VO(H2PO4)2 in P4/ncc, #130 by r2SCAN+U => average net Bader charge per V atom 2.21 e, average net Bader charge per H atom 0.66 e, average net Bader charge per P atom 3.90 e, average net Bader charge per O atom -1.41 e
antiperovskite Ca3BiN in Pm-3m, #221 by r2SCAN => average net Bader charge per Ca atom 1.38 e, average net Bader charge per Bi atom -2.08 e, average net Bader charge per N atom -2.08 e